Simulation summary

Within DD-RSH-CAM, Ca2Ta2O7 [Fd-3m] (+2% biaxial strain in the (001) plane) is found to have a calculated E$_{gap}$ of 4.46 eV.